DFT results

Ga2In3Te5(110) slab (I4/mmm), 9.1 Å thick by DFT-HSE06 (remark: doubtful: it includes the strain energy of another functional's geometry) => surface energy 0.21 J/m²
Co5MoTi6(010) slab (Cmmm), 6.3 Å thick by vdW-DF-C09 (remark: doubtful: it includes the strain energy of another functional's geometry) => surface energy 2.59 J/m²
Be3Cd2Se3Te3Zn(10-10) slab (P31m), 6.1 Å thick by PBEsol+D3(BJ) (remark: doubtful: it includes the strain energy of another functional's geometry) => surface energy 0.73 J/m²
Ag9LaZn3 (P-1), point defect Zn_i^×, 26-atom simulation cell by BEEF-vdW => density of states within about 0.4 eV of the Fermi level 0.384 states/eV per atom